- CoSi2 (cobalt disilicide) [No. 225], interstitial Sn: PBEsol on r2SCAN geometries (remark: not checked against measurements; it pushes an atom of Si off its site) solution energy of Sn relative to bulk Sn 2.99 eV
- OSG network (SiCOH) of composition Si27C18O45H54 with 1.5 silicon atoms per CH3 group, one HF molecule, at the minimum-energy site of one simulation cell, centre 2.59 Å from the closest atom of the guest-free glass, closest contact H···O = 1.72 Å: rev-vdW-DF2 on r2SCAN+rVV10 geometries (remark: not checked against measurements; the glass is a bond-switching model) insertion energy (from the gas phase, negative when bound) -0.54 eV
- Ta atom dissolved interstitially in amorphous TaB2, initial guess: largest voids, structure relaxed, mean across sites: r2SCAN meta-GGA (remark: not checked against measurements; a learned potential made the glass) solution energy relative to bulk Ta -0.05 eV
- Ag atom dissolved interstitially in amorphous As2Se3, total charge -1, EF halfway between the band edges, sample mean over cells with the metal at each cell's lowest-energy site: HSE06 on r2SCAN geometries (remark: not checked against measurements; a learned potential made the glass; the guest binds to a flaw of the glass in some cells) solution energy relative to a free Ag atom -2.48 eV
- Ta (elemental tantalum) [No. 136], Cu at a substitutional site, lowest-energy inequivalent site: RPBE on r2SCAN geometries (remark: not checked against measurements) solution energy of Cu relative to bulk Cu 0.28 eV
- non-crystalline SiC hydrogenated to 42 at.% H (cell formula Si40C44H60), one NH3 molecule, most favorable site in one cell, center to nearest glass atom 1.76 Å before insertion, shortest contact after insertion 1.82 Å for H–H: PBE0-D3(BJ) on r2SCAN+rVV10 geometries (remark: not checked against measurements; the glass is a bond-switching model) insertion energy (from the gas phase, negative when bound) -0.44 eV
- OsAl [Pm-3m], B trapped at a vacancy of Os, B next to 7 Os and 1 Al, one Al atom moved from its own site to a site of Os, including the vacancy's formation, B taken from B2H6 with release of H2, removed Os referred to the pure element: r2SCAN meta-GGA (remark: not checked against measurements) heat of solution without zero-point correction 2.03 eV, solution energy E_sol including zero-point energy 1.64 eV
- Na atom dissolved interstitially in amorphous Ta2N, initial guess: largest voids, structure relaxed, mean across sites: r2SCAN meta-GGA (remark: not checked against measurements; a learned potential made the glass; the glass settled further at some sites) solution energy relative to bulk Na 1.42 eV
- additional Ga atom in organosilicate glass (SiCOH) with a 25% fraction of CH2 bridging groups, total charge +3, EF halfway between the band edges, sample mean over cells with the metal at each cell's lowest-energy site: HSE06 on r2SCAN geometries (remark: not checked against measurements; the glass is a bond-switching model) solution energy relative to a free Ga atom 4.51 eV
- amorphous SiO2 (low density), one H2 molecule, at the minimum-energy site of one simulation cell, centre 3.05 Å from the closest atom of the guest-free glass, closest contact H···O = 2.75 Å: r2SCAN on r2SCAN+rVV10 geometries (remark: not checked against measurements; the glass is a bond-switching model) insertion energy (from the gas phase, negative when bound) -0.05 eV
- Bi atom dissolved interstitially in amorphous Ta36Si14N50, initial guess: largest voids, structure relaxed, mean across sites: PBEsol on r2SCAN geometries (remark: not checked against measurements; a learned potential made the glass; the glass settled further at some sites) solution energy relative to bulk Bi 1.69 eV
- Ru atom dissolved interstitially in amorphous TiO2, total charge +3, EF halfway between the band edges, sample mean over cells with the metal at each cell's lowest-energy site: r2SCAN+rVV10 on r2SCAN geometries (remark: not checked against measurements; a learned potential made the glass) solution energy relative to bulk Ru -0.69 eV, solution energy relative to a free Ru atom -7.36 eV